First-principles data

DFT (PBEsol) gives In2Mg6O [P4/mmm, no. 123] a room-temperature resistivity of 15.7 micro-ohm cm.
PET-OMAD-S (machine-learned potential) predicts that PbHg3Se4 [P-43m, no. 215] has a G_VRH of 5.24 GPa, a modulus of elasticity (Hill average) of 15.14 GPa, a highest Γ-point phonon frequency of the simulation cell of 156.9 cm^-1, a formation energy referenced to the F-43m phases of HgSe and PbSe of 17.87 meV/atom, a Voigt-Reuss-Hill Poisson ratio ν_VRH of 0.444 and a polycrystalline longitudinal sound velocity of 2.626 km/s.
HSE06 hybrid DFT predicts that Pb2IrRhN2 [Pmmm] has a mean atomic volume of 18.7 Å^3/atom.
vdW-DF predicts that Li2Cs2SeTe [P4mm, no. 99] (remark: without LO-TO splitting) has an ω_max(Γ) of 335 cm^-1.
r2SCAN meta-GGA gives RuPdGe [P63/mmc, no. 194] a crystal density of 10.85 g/cm3, an average nearest-neighbour interatomic distance of 2.549 Å, a cell length a of 4.279 Å, a c-axis lattice parameter of 5.409 Å and a mean distance between the ruthenium site and the 10 closest atoms of 2.690 Å.
In experiments on unstrained PbO (phase not stated), the band gap is 2.8 eV. HSE06 hybrid DFT gives PbO [Imm2] (+0.8% biaxial strain in the (001) plane) a computed VBM–CBM gap of 2.00 eV.
DFT-LDA predicts that BeBa2N2 [I4/mmm, no. 139] has a lowest ω_opt(Γ) (< 0 if imaginary) of 64.98 cm^-1.
PET-OMAD-S (machine-learned potential) gives AlZnMg6 [Pm-3, no. 200] a lowest ω_opt(Γ) (< 0 if imaginary) of 80.43 cm^-1.
optPBE-vdW gives W2P3 [P63/mmc] a mean atomic volume of 16.7 Å^3/atom.
HSE06 hybrid DFT predicts that MnPt8 [I4/mmm] (+6.75% shear strain between [100] and [001]) has a computed VBM–CBM gap of 0.00 eV.
r²SCAN-L gives AsTe [I4/mmm, no. 139] an electronic DOS in a window of about ±0.2 eV centered on the Fermi energy of 0.371 states/eV per atom and an avg. Fermi velocity v_F of 11.55 10⁵ m/s.
r2SCAN meta-GGA gives GaZn2Rh [P4/mmm, no. 123] a ΔE_f of -0.34 eV atom⁻¹.